1. Cd$_{2}$HfZrO$_{6}$ (space group P4/mmm, tetragonal): GGA-PBEsol (remark: doubtful) DOS near E$_F$ (about ±0.2 eV) 0.089 states/eV per atom
2. trigonal Al$_2$Ga$_6$P$_7$As (space group No. 156): rSCAN calculated VBM–CBM gap 1.6 eV
3. hexagonal Pb$_2$Tl (space group No. 191): MACE-MPA-0 (machine-learned potential) (remark: without LO-TO splitting) ω$_{max}$(Γ) 77 cm^-1
4. rhombohedral Ti$_2$Ni$_2$As$_3$F$_3$ (space group No. 146): GGA-PBEsol DOS near E$_F$ (about ±0.2 eV) 0.694 states/eV per atom